the aqueous cleavage of the Zn-O bond of Zn(OH)(H2O)2-OSn(OH)3 (a cluster model of an oxide of In, Ga, Zn or Sn, such as IGZO or ITO) by H2O2 (keeping its O-O bond) (3 further explicit waters, etchant at 1 mol/L, a path on which the metal first binds the new group) was studied in ωB97M-V/C-PCM//B3LYP-D4 (remark: this method missed its lab check; the metal has fewer neighbors than in many solids, so may react far more easily than its film; the metal may hold too few waters; ωB97M-V's barriers on metals are below measured ones; forms with a further bridge, which can be much lower, were left out), where its Gibbs energy barrier at 25 °C (largest rise from the reactants or any minimum reached first) equals 29.4 kJ/mol and its log10 of the Eyring rate per bond in s⁻¹ (25 °C, 1 mol/L of etchant) equals 7.6.

Within r2SCAN meta-GGA, a Zn atom (bonded to 4 O; 3.26 Å from the defect) at interstitial H (charge -1; as H on metal; nearest metals Zn at 1.7 Å, Zn at 1.7 Å, Zn at 2.9 Å, In at 2.9 Å and Zn at 3.1 Å) in amorphous ternary oxide containing indium and zinc in a mole ratio of 1 to 3 (remark: such values missed their lab check; a learned potential made the glass; usually not the lowest form at this charge) is found to have a quadrupole coupling C_Q of ⁶⁷Zn of -13.2 MHz and a field-gradient asymmetry η of 0.59.

A Zn atom (bonded to 4 O; 3.98 Å from the defect) at an O vacancy holding one H (charge +1; as H on metal; the missing O was bonded to 1 In, 1 Ga and 1 Zn; nearest metals Zn at 2.0 Å, Ga at 2.0 Å, In at 2.5 Å, Ga at 2.7 Å and Ga at 3.1 Å) in a-InGaZnO4 was studied in HSE06 on r2SCAN geometries (remark: such values missed their lab check; a learned potential made the glass), where its quadrupole coupling C_Q of ⁶⁷Zn equals 20.2 MHz.

Within r2SCAN-D4//ωB97X-D3(BJ), the ionizing electron–Ni(CO)3(PF3) collision producing Ni(CO)2(PF3) + CO⁺ + 2e in the gas phase (remark: not checked against measurements) is found to have a thermochemical threshold energy at 0 K of 15.39 eV.

The band of the umbrella of CH3 bonded to C (mixed with the wag of CH2 bonded to C and N; 4 modes per cell) at the reacting site after the step N-H* + Hf(NEtMe)4 → N-Hf(NEtMe)3* + HNEtMe on β-Si3N4(0001) with 6.0 NH2 and 6.0 NH per nm² (1.5 nm² cell) was studied in DFT (PBEsol) (remark: not checked against measurements; the product may have lower forms), where its infrared intensity (per cell, field normal to the surface) equals 14 km/mol.

The reaction Al* + F* + HCl(g) → AlCl* + HF(g) at a top Al atom (originally bonded to 5 F) on a-AlF3 (1.39 nm² cell) was studied in r2SCAN+rVV10 (remark: not checked against measurements; one site of one small amorphous model), where its reaction energy of the ligand's uptake equals 0.33 eV.

Within RPBE on r2SCAN+rVV10 geometries, free-standing monolayer 1H-MoS2 with three empty S columns encircling one ring and one adsorbed Ag atom (remark: the same calculation in r2SCAN+rVV10 missed its lab check) is found to have a binding energy (at its deepest site, against the free atom, positive if bound) of 2.41 eV, an energy relative to the free atom (at the transition state for passing through) of 0.58 eV, an energy relative to an adatom on the pristine sheet (at its deepest site) of -2.25 eV and an energy relative to an adatom on the pristine sheet (at the transition state for passing through) of 0.74 eV.

Within HSE06 on r2SCAN+rVV10 geometries, a free-standing (001) film of 6 cation layers cut from tetragonal (P42/nmc) HfO2 (indexed on a 3.6 × 3.6 × 5.2 Å cell, with 2 HF taken up on each face per 25 Å² cell) (remark: not checked against measurements; it may have no barrier to the lower form; sensitive to the arrangement of H; only metastable) is found to have a magnitude of the difference between its faces' vacuum levels of 0.02 eV and a change in ionisation energy from the bare film (from the bulk band edge, mean of both faces) of -0.36 eV.

The O_i-O_i complex in α-quartz O2Si (charge -2, C1 symmetry, atom: one of the defect's two O, with 1 O and 1 Si as neighbours) was studied in r2SCAN meta-GGA (remark: further local modes may be missing), where its bond angle O-O-Si equals 106 degrees.

Within HSE06-D3(BJ)//r2SCAN+rVV10, the etch step (*Si)SiI3 + H2O(g) → *SiH + SiI3(OH)(g) (H2O breaking the last Si-Si back bond) on Si(111), with one H on each top Si atom (1.15 nm² cell) (remark: r2SCAN+rVV10 missed its lab check on barriers; a lower path may exist) is found to have an activation barrier (from the adsorbed state) of 1.99 eV, a transition-state energy (relative to the separated reactants) of 1.78 eV, a reverse barrier (from the adsorbed products) of 2.34 eV and an overall barrier (largest rise from any state to a later one, desorption included) of 1.99 eV.

one He atom on free-standing monolayer h-BN with a four-atom hole (one N and its three neighbours) whose 6 rim atoms each carry one H was studied in transition-state theory on r2SCAN+rVV10 (remark: not checked against measurements; rough, by a factor of ten or more; no tunnelling), where its log10 of the rate of crossing the barrier through the sheet in s⁻¹ (per opening, from the gas at 1 bar, 25 °C) equals 2.9, its log10 of the prefactor for crossing the barrier through the sheet in s⁻¹ (per opening, from the gas at 1 bar, 25 °C) equals 6.7, its log10 of the rate of crossing the barrier through the sheet in s⁻¹ (per opening, from the gas at 1 bar, 400 °C) equals 5.3 and its log10 of the prefactor for crossing the barrier through the sheet in s⁻¹ (per opening, from the gas at 1 bar, 400 °C) equals 7.0.

Within optB88-vdW//rev-vdW-DF2, Si(CH3)2(OC(CH3)(CHC(CH3)(O)))* → Si(CH3)(OC(CH3)(CHC(CH3)(O)))* + CH3* on the Co(0001) surface (remark: the same calculation in rev-vdW-DF2 missed its lab check) is found to have an activation barrier from the adsorbed reactant of 0.66 eV.

A freestanding 1.09 nm (110) film of Ir in Fm-3m, #225 (8 atomic layers, 300 K, current along [001]) was studied in PBEsol + non-self-consistent spin-orbit coupling on rescaled r2SCAN geometries (remark: not checked against measurements; a lower magnetic state may have been missed; functionals differ widely on its moments), where its ballistic conductance per width (Fermi level shifted by -0.2 eV) equals 14.1 G₀/nm, its ballistic conductance per width (Fermi level shifted by -0.1 eV) equals 15.3 G₀/nm, its ballistic conductance per width (Fermi level shifted by +0.1 eV) equals 14.1 G₀/nm and its ballistic conductance per width (Fermi level shifted by +0.2 eV) equals 14.6 G₀/nm.

Within r2SCAN+rVV10, one Cd atom on free-standing pristine monolayer 1T-HfSe2 (at the transition state for passing through) (remark: the spin state depends on the k-mesh) is found to have a Hirshfeld moment of Cd of 0.01 μB and a net spin moment of 2 μB.

Within ωB97X-D3(BJ), gaseous Mo(NtBu)Me2 (name: (tert-butylimido)dimethylmolybdenum) is found to have a Hirshfeld charge on the Mo atom of 0.63 e, a Hirshfeld charge on the tert-butylimido ligand of -0.19 e, a least positive Hirshfeld charge on one methyl ligand of -0.24 e, a most positive Hirshfeld charge on one methyl ligand of -0.20 e, a Hirshfeld spin population on the Mo atom of 1.97 and a Hirshfeld spin population on the tert-butylimido ligand of -0.08.

HI adsorbed on the (10-12) facet of NbSi2 with Si as the terminating layer was studied in detailed balance with unit sticking on r2SCAN+rVV10//rev-vdW-DF2 (remark: the same calculation in rev-vdW-DF2 missed its lab check on binding energies), where its log10 of the desorption rate constant in s⁻¹ (200 °C) equals 11.2, its log10 of the desorption rate constant in s⁻¹ (300 °C) equals 11.8 and its log10 of the desorption rate constant in s⁻¹ (400 °C) equals 12.1.